| Compound | Case | Theory | Remark | Result |
|---|---|---|---|---|
| amorphous In-Ga-Zn-O (In:Ga:Zn = 1:3:2) | Ga atom (bonded to 4 O; 3.84 Å from the defect) at an O vacancy (charge +2; the missing O was bonded to 2 Ga and 1 Zn; nearest metals Ga at 2.3 Å, Zn at 2.7 Å, Ga at 3.2 Å, Ga at 3.4 Å and Zn at 3.5 Å) | r2SCAN | not checked against measurements; a learned potential made the glass; without the cell's charged background, about 0.2 eV higher per unit of positive charge; with the core hole its sign may differ | initial-state Ga 1s binding-energy shift (relative to its element's mean in the defect-free film) 0.15 eV; initial-state Ga 1s binding-energy shift (relative to the same atom without the defect) 0.05 eV |
| Pca2_1 HfO₂:Si with 3.12% Si on the cation sublattice and 3.12% uncompensated O vacancies on the O sublattice | stress-free, one quasi-random Hf31SiO62 cell, uniform polarization reversal with the polar and spacer layers swapping roles | PBEsol | not checked against measurements | switching barrier 71.4 meV per formula unit; energy of the reversed state relative to the start, with the dopants left in place 33.1 meV per formula unit; spontaneous polarization (half the charge switched along c) 50.4 μC/cm² |
| reaction Ir(EtCp)(cod)* → Ir(EtCp)* + cod* on Ir(211) | cod: 1,5-cyclooctadiene | RPBE//rev-vdW-DF2 | this method puts whole depositions too far uphill | reaction energy (each species adsorbed separately) -2.35 eV |
| wurtzite-type Al₀.₆₇Sc₀.₃₃N with indium substituted on 4.17% of the cation sites | stress-free, one quasi-random Al30Sc16In2N48 cell, single domain | LDA | not checked against measurements | elastic constant C11 303 GPa; elastic constant C12 157 GPa; elastic constant C13 140 GPa; elastic constant C33 187 GPa; elastic constant C44 98 GPa |
| amorphous InGaZnO₄ (a-InGaZnO₄) | O atom (bonded to 1 In, 1 Ga and 2 Zn; to 1 In, 1 Ga and 1 Zn without the defect; 3.06 Å from the defect) at interstitial H (charge -1; as a hydroxyl; nearest metals Zn at 2.4 Å, Ga at 2.5 Å, Ga at 2.7 Å, Zn at 2.9 Å and Zn at 2.9 Å) | HSE06 on r2SCAN geometries | such values missed their lab check; a learned potential made the glass; it may ionize in a larger cell; metals trap two of the electrons, and in HSE06 such forms are almost never as stable as charge +1 | quadrupole coupling C_Q of ¹⁷O -3.53 MHz |
| methylated amorphous SiO2 (a model of SiOCH), with 2.8 Si-CH3 and 1.4 OH per nm² | reaction O-H* + AlMe2(OiPr) → O-AlMe2* + iPrOH (AlMe2(OiPr) = isopropoxodimethylaluminium), 1.45 nm² cell | HSE06-D3(BJ)//r2SCAN+rVV10 | not checked against measurements; one patch of a glass that a learned potential made; the slab may have a lower form | reaction energy (from the separated reactants to the adsorbed products) -2.09 eV; reaction energy (from the separated reactants to the separated products) -0.65 eV; desorption energy of the gaseous product 1.43 eV |
| SiClI₃* → SiI₃* + Cl* on the Si-terminated tetragonal MoSi₂(112) surface | - | r2SCAN+rVV10//rev-vdW-DF2 | the same calculation in rev-vdW-DF2 missed its lab check; the barrier may be far too high, as the path may not begin at the reactant's lowest pose; DFT didn't follow the whole path; an earlier saddle may be higher | energy of the transition state relative to the gas-phase reactant -0.93 eV |
| NiCl2(10-14) | reaction Ni* + Cl* + Htfac(g) → Ni(tfac)* + HCl(g) (tfac = trifluoroacetylacetonate) at a top Ni atom (originally bonded to 5 Cl), 1.44 nm² cell | r2SCAN+rVV10 | not checked against measurements | reaction energy of the ligand's uptake 0.19 eV |
| O vacancy near the interface of La-doped HfO2/SiO2 on Si(001) | 4.8 Å into the amorphous HfO2 from interface 2, the first interface of SiO2 with HfO2, total charge +1, reaction: H in the O vacancy → the vacancy + H on a nearby anion | HSE06 + transition-state theory with a kT/h prefactor | one path at one site in one model; not checked against measurements | log10 of the zero-point-corrected forward rate per second (at 125 °C) -21.8; log10 of the zero-point-corrected forward rate per second (at 400 °C) -7.4 |
| electron-induced cleavage of a free As(SiH₃)₃ molecule into neutral As(SiH₃)₂, the SiH₃⁺ fragment ion and 2 outgoing electrons | - | B2GP-PLYP-D3(BJ)//ωB97X-D3(BJ) | not checked against measurements | thermochemical threshold energy at 0 K 10.90 eV |
| low-k organosilicate glass (SiCOH) with a 1:1 CH3:Si ratio (Si₂₂C₂₂O₃₃H₆₆ supercell) | reaction Si-O + NH3 → Si-NH2 + H-O of one molecule with one Si-O bond, at one 1.63 Å bond picked as typical, with the attacked Si bonded to 3 O and 1 C, and the leaving O to 2 Si at an angle of 133° to the bond | PBE0-D3(BJ) on r2SCAN+rVV10 geometries | the same calculation in r2SCAN+rVV10 missed its lab check on reaction energies; the glass is a bond-switching model | reaction energy (from the free gas and the empty glass, negative if favourable) 0.61 eV |
| amorphous Ga2O3 | O atom (neighbours Ga at 1.82 Å (which has 4 O), Ga at 1.88 Å (5 O), Ga at 1.97 Å (6 O)), defect-free, quenched sample 2 | LAK ΔSCF on r2SCAN geometries | not checked against measurements; a learned potential made the glass | core-level O 1s binding-energy shift (relative to its element's mean in the defect-free film) 0.16 eV |
| gaseous GeCl(OH)2 | name: chlorodihydroxogermanium | CCSD(T)//ωB97X-D3(BJ) | not checked against measurements | vertical ionization energy 9.17 eV; adiabatic ionization energy 7.92 eV; vertical electron affinity 2.12 eV; adiabatic electron affinity 3.09 eV; anion vertical detachment energy 4.07 eV |
| 4H-SiC | complex of Cl replacing C and H at an interstitial site (Cl_C–Hᵢ), in its lowest form at each charge | r2SCAN | not checked against measurements | transition level above valence band (+2/+1) 1.76 eV; pressure coefficient of the transition level's height above the valence band (+2/+1) 7 meV/GPa; pressure coefficient of the transition level's depth below the conduction band (+2/+1) -5 meV/GPa |
| amorphous oxide of In and Ga in the atomic ratio 1:1 | Ga atom (bonded to 5 O; 3.80 Å from the defect) at interstitial H (charge -1; as H on metal; nearest metals In at 1.8 Å, Ga at 2.1 Å, In at 2.3 Å, Ga at 3.3 Å and In at 3.4 Å) | r2SCAN | such values missed their lab check; a learned potential made the glass; usually not the lowest form at this charge | quadrupole coupling C_Q of ⁷¹Ga 11.2 MHz; field-gradient asymmetry η 0.58 |
| hydrogenated amorphous silicon carbonitride (SiCN:H) with 39% H (modelled as Si36N22C28H54) | reaction Si-N + H2O → Si-OH + H-N of one molecule with one Si-N bond, at one 1.72 Å bond picked as typical, with the attacked Si bonded to 4 N, and the leaving N to 3 Si at angles of 120° and 127° to the bond | r2SCAN+rVV10 | not checked against measurements; the glass is a bond-switching model | energy of the molecule beside the bond before it reacts (relative to the free gas and the empty glass) -0.39 eV |
| β-ZrF₄ (100) facet | reaction Zr* + F* + SiI4(g) → ZrI* + SiFI3(g) at a top Zr atom (originally bonded to 6 F), 1.54 nm² cell | HSE06-D3(BJ)//r2SCAN+rVV10 | not checked against measurements | reaction energy of the ligand's uptake -0.15 eV |
| Al-doped polar orthorhombic (Pca2_1) HfO₂ with Al on 6.25% of cation sites, compensating vacancies on 1.56% and uncompensated vacancies on 3.12% of the O sites | stress-free, one quasi-random Hf30Al2O61 cell | PBEsol | not checked against measurements | lattice constant a 5.208 Å; lattice constant b 4.989 Å; lattice constant c 5.009 Å |
| breakdown of CH₃N(C)CH₂CN(CH)CH₃ already adsorbed on nickel (111) into CH₃N(C)CH₂CNCH₃* and CH* | - | optB88-vdW//rev-vdW-DF2 | the same calculation in rev-vdW-DF2 missed its lab check | activation barrier from the adsorbed reactant 0.42 eV |
| gaseous TaCl4(OiPr)⁺ | doublet, cation of: tetrachloro(isopropoxo)tantalum | ωB97X-D3(BJ) | - | shortest Ta-Cl distance (center to ligand) 2.244 Å; longest Ta-Cl distance (center to ligand) 2.424 Å; Ta-O distance 1.768 Å; smallest Cl-Ta-Cl angle 63 degrees; largest Cl-Ta-Cl angle 143 degrees; smallest Cl-Ta-O angle 105 degrees |
| Si-terminated fluorite NiSi2(111) under a monolayer of hexagonal BN | cut with its top layer 0.78 Å above the next (Ni) layer, 151 Å² surface cell | PBEsol + Boltzmann transport | the same calculation in r2SCAN missed its lab check on pure metals | diffuseness 1 - p of electron scattering (share of drift momentum lost, 0 if specular) 0.498; added resistivity times thickness per surface of a thick film 14.10 μΩ cm nm |
| gas-phase protolysis Cu(hfac)(vtms) + HCl → Cu(vtms)Cl + Hhfac | Hhfac: hexafluoroacetylacetone (enol), hfac: hexafluoroacetylacetonate, vtms: vinyltrimethylsilane, SiC5H12 | ωB97X-D3(BJ) | - | Cu-O distance (reacting bond in the first reactant) 1.97 Å; Cu-O Mayer bond order (reacting bond in the first reactant) 0.84; Hirshfeld charge on the Cu in the first reactant 0.46 e; H-Cl distance (reacting bond in the second reactant) 1.28 Å; H-Cl Mayer bond order (reacting bond in the second reactant) 0.99 |
| gaseous Mo(iPr)F5 | name: pentafluoro(isopropyl)molybdenum | ωB97M-V//ωB97X-D3(BJ) | - | C 2p share of the orbital emptied by vertical ionization 39 %; Mo 4d share of the orbital emptied by vertical ionization 27 %; F 2p share of the orbital emptied by vertical ionization 16 %; H 1s share of the orbital emptied by vertical ionization 13 %; root-mean-square radius of the orbital emptied by vertical ionization 1.9 Å |
| SiF3I adsorbed on Ni/Si-terminated NiSi(010) (axes b < a < c) | - | rev-vdW-DF2 | - | shortest bond from adsorbate I to surface Ni 2.83 Å; F-Si bond length within the adsorbate 1.58 Å; Si-I bond length within the adsorbate 2.44 Å |